DFT results

When the Mg-Rh-In compound MgRh2In in Fm-3m, no. 225 is calculated with DFT (PBEsol), the E_f is -0.52 eV/atom. When In2Y6Ga3Si (indium yttrium gallium silicide) in I4mm, no. 107 is calculated with r2SCAN+SOC, the E_f is -0.62 eV/atom. When Al2HfN2 (aluminum hafnium nitride) in R-3m, no. 166 is calculated with r2SCAN+D3(BJ), the E_f is -1.11 eV/atom. We ran PET-MAD-S 1.6 (machine-learned potential) on La2RhAuC (lanthanum rhodium gold carbide) in P4/mmm, no. 123 and found that its E_f is -0.66 eV/atom. We ran DFT (PBEsol) on ZrPt2Ag in P4/mmm and found that its E_f is -0.73 eV/atom. We ran r2SCAN meta-GGA on the Sc-Hf-Al compound ScHfAl in P4/nmm, no. 129 and found that its E_f is -0.23 eV/atom. We ran SCAN on BaSn2S3 (barium tin sulfide) in P-3m1, no. 164 (remark: doubtful: it includes the strain energy of another functional's geometry) and found that its E_f is -1.01 eV/atom. We ran DFT (PBEsol) on BaLaCuO4 in I4mm and found that its E_f is -2.26 eV/atom. When ordered LiAlS0.5Se1.5 in C2, no. 5 is calculated with DFT-LDA (remark: doubtful: it includes the strain energy of another functional's geometry), the E_f is -1.15 eV/atom. When CaSrSb2As2 in Pm is calculated with DFT (PBEsol), the E_f is -0.73 eV/atom. When CdPo in F-43m is calculated with PBEsol+SOC, the E_f is -0.11 eV/atom. We ran HSE06 hybrid DFT on Ag2TiSe3 (silver titanium selenide) in Imm2, no. 44 (remark: doubtful: it includes the strain energy of another functional's geometry) and found that its E_f is -0.66 eV/atom. We ran DFT-LDA on CsNa2P (cesium sodium phosphide) in R-3m, no. 166 and found that its E_f is -0.35 eV/atom. When the Sr-La-Ag-Sn compound SrLaAgSn in F-43m, no. 216 is calculated with WC, the E_f is -0.54 eV/atom. When the Mn-Co-Al compound Mn2CoAl3 in P4/mmm, no. 123 is calculated with DFT (PBEsol), the E_f is -0.36 eV/atom. When the Ba-Au-Ag compound BaAu3Ag2 in P6/mmm, no. 191 is calculated with r2SCAN meta-GGA, the E_f is -0.38 eV/atom. When ordered Hg0.2Zn0.8S0.2Te0.8 in I-4, no. 82 is calculated with revTPSS (remark: doubtful: it includes the strain energy of another functional's geometry), the E_f is -0.35 eV/atom. We ran r2SCAN meta-GGA on Ti5Mo in P-3m1 and found that its E_f is 0.04 eV/atom. We ran WC on Pb5HgS6 (lead mercury sulfide) in P-3m1, no. 164 (remark: doubtful: it includes the strain energy of another functional's geometry) and found that its E_f is -0.47 eV/atom. When Ta2Mn3Si (tantalum manganese silicide) in R-3m, no. 166 is calculated with r2SCAN meta-GGA, the E_f is -0.35 eV/atom. We ran PET-OMAD-S (machine-learned potential) on the Pd-Pt-Ag compound Pd5PtAg2 in P2/m, no. 10 and found that its E_f is -0.02 eV/atom. When Gd3GaC in Pm-3m is calculated with DFT (PBEsol), the E_f is -0.43 eV/atom. When InBP2 in Pmc2_1, no. 26 is calculated with PET-OMAD-S (machine-learned potential), the E_f is -0.06 eV/atom. We ran DFT (PBEsol) on Na3Sr3AsSb2 in P-62m and found that its E_f is -0.85 eV/atom. When the Cu-Au-In compound CuAu2In in P4/mmm, no. 123 is calculated with DFT (PBEsol), the E_f is -0.09 eV/atom. When AlInGaBSbAs3 in Pm, no. 6 is calculated with r2SCAN meta-GGA, the E_f is -0.18 eV/atom. When Ti2ZrRh in P4/mmm is calculated with MS2 (remark: doubtful: it includes the strain energy of another functional's geometry), the E_f is -0.40 eV/atom. We ran HSE06 hybrid DFT on the Ca-Y-Pd-Ag compound CaYPdAg in F-43m, no. 216 and found that its E_f is -0.56 eV/atom. When Ba3Lu2O7 (barium lutetium oxide) in I4/mmm, no. 139 is calculated with r2SCAN meta-GGA, the E_f is -3.00 eV/atom. We ran HSE06 hybrid DFT on the Sc-Ti-Ru-Al compound Sc3Ti3Ru2Al4 in I4/mmm, no. 139 and found that its E_f is -0.56 eV/atom. When RbTlGeCl5Br in Imm2, no. 44 is calculated with r2SCAN meta-GGA, the E_f is -1.33 eV/atom. When ordered Zn0.75Cd0.25Sn2 in Pm-3m, no. 221 is calculated with DFT (PBEsol), the E_f is 0.06 eV/atom.